Q: What does rVV10 give for indium nitride (In3N2) in R-3m?
A: The lowest optical phonon at the zone centre (negative if imaginary) is 69.38 cm⁻¹.

Q: What does WC give for intermetallic Ni2AuGa in P4/mmm (+1.2% biaxial strain in the (001) plane)?
A: The volume is 13.1 Å³/atom.